Simulation summary

Crystal, Symmetry, System, Theory, Remark, Result
decomposition of surface-bound NH3 to surface-bound NH2 and hydrogen adatom on Mo(321), -, -, rev-vdW-DF2, not checked against measurements, ΔE_rxn (species adsorbed separately) -1.30 eV
Cu, Fm-3m, "interstitial N at the 1/2⟨110⟩ edge dislocation, Burgers vector 1/2⟨110⟩, line along ⟨112⟩, glide plane (111), one defect per 8.7 Å of line", DFT-PBEsol, -, distance between N and its closest neighboring atom at the core 1.89 angstrom; Loewdin partial charge of the nitrogen atom at the dislocation core -1.28 e; lowest-energy site to core center distance 5.7 angstrom; excess Voronoi volume of its most stable site in the clean dislocation core 4.5 %
SiCl3CH3 adsorbed on Si-terminated ZrSi2(021) (axes c < a < b), -, -, optB88-vdW//rev-vdW-DF2, the same calculation in rev-vdW-DF2 missed its lab check on binding energies, "adsorption Gibbs free energy ΔG_ads(T, p) at T = 200 °C and p = 10 Pa, harmonic approximation 0.69 eV; adsorption Gibbs free energy ΔG_ads(T, p) at T = 300 °C and p = 10 Pa, harmonic approximation 0.93 eV; adsorption Gibbs free energy ΔG_ads(T, p) at T = 400 °C and p = 10 Pa, harmonic approximation 1.16 eV"
Be + As system (two neutral atoms in free space), -, "lowest electronic state found, positive if the As end is positive", scalar-relativistic r²SCAN, -, dipole moment μ at an interatomic distance of 1.4 Å -2.74 D; dipole moment μ at an interatomic distance of 1.5 Å -3.04 D; dipole moment μ at an interatomic distance of 1.6 Å -3.23 D; dipole moment μ at an interatomic distance of 1.8 Å -3.43 D; dipole moment μ at an interatomic distance of 2 Å 0.18 D
coincidence interface of B20 CoSi(001) with Ta-terminated WC-type TaN(0001), -, "matched at 8:21 surface cells, rotated by 0°, TaN strained by -0.5% and -1.5%", DFT-PBEsol, the same calculation in r2SCAN missed its lab check; an idealized interface; the interface was relaxed in a higher electronic state; its electronic or magnetic state is unsure, interfacial adhesion energy 4.50 J m⁻²
beta-Si3N4, P63/m, "Ga on Si's site, charge -1, atom: N with 2 Si at 1.68 Å and 1 Ga at 1.88 Å, 1.9 Å from the defect", r²SCAN ΔSCF, such values missed their lab check, N 1s binding energy shift with respect to the corresponding site in the pristine bulk -1.31 eV; N 1s BE shift referenced to the mean over N sites in the pristine host -1.21 eV; initial-state N 1s binding-energy shift with respect to the corresponding site in the pristine crystal -1.20 eV; screening contribution to the N 1s binding-energy shift with respect to the corresponding site in the pristine crystal -0.11 eV
amorphous SiO2 with 4.1 OH per nm², -, "reaction O-H* + SiMe3(OMe) → O-SiMe3* + MeOH (first ligand exchange), 1.45 nm² cell", ωB97M-V//r²SCAN+rVV10 with a CCSD(T) cluster correction, r2SCAN+rVV10 missed its lab check on barriers; one patch of a glass that a learned potential made, forward reaction barrier from the adsorbed state 1.51 eV; ΔE‡ measured from the infinitely separated reactants 0.42 eV; barrier for the back reaction of the adsorbed products 1.31 eV; overall energy barrier including desorption (largest rise from any state to a later one) 1.51 eV
second transition state in the aqueous cleavage of the Si-N bond of Si(OSiH3)2(NH2)-NHSiH3 (a cluster model of silicon oxynitride) by HF with H3O⁺, -, "3 further explicit waters, etchant at 1 mol/L, its parts already together, associative path; at this point: H transfer", B3LYP-D4/C-PCM, -, Si–N distance to the leaving group 1.797 angstrom; imaginary-mode frequency νi (magnitude) 978 cm-1
Ni3Ta, Pmmn, "r2SCAN structure, axes a < c < b", LAK, -, areal ballistic conductance for transport normal to the (111) plane 0.532 ×10¹⁵ S/m²
"monolayer MoS2, after replacing 5.7 S per nm² by O", -, "reaction S(surface) + 1/2 O2(g) → O(surface) + 1/2 S2(g), 1.40 nm² cell", RPBE//r²SCAN+rVV10, not checked against measurements, mean ΔE_rxn from zero up to this coverage -0.57 eV
a-InGaZnO4 at a low density of 5.53 g/cm³, -, "O atom (bonded to 3 In and 1 Zn; 3.91 Å from the defect) at an O vacancy (charge +2; the missing O was bonded to 2 In and 1 Ga; nearest metals In at 2.1 Å, In at 2.5 Å, Ga at 2.6 Å, Ga at 3.2 Å and Zn at 3.6 Å)", DFT-r2SCAN, "not checked against measurements; a learned potential made the glass; includes a lasting rearrangement of the glass; without the cell's charged background, about 0.2 eV higher per unit of positive charge; with the core hole its sign may differ", initial-state O 1s binding energy relative to the average for oxygen in the defect-free film -0.12 eV; defect-induced initial-state shift in the O 1s binding energy of the same atom 0.04 eV
LaF3(0001) surface, -, "ligand transfer F* + Al(CH3)3 → CH3* + AlF(CH3)2, which hands CH3 to a top La atom (originally bonded to 9 F), 1.33 nm² cell", r²SCAN+rVV10, the ligand ends on another atom, difference in zero-point vibrational energy between the separated products and the separated reactants 0.00 eV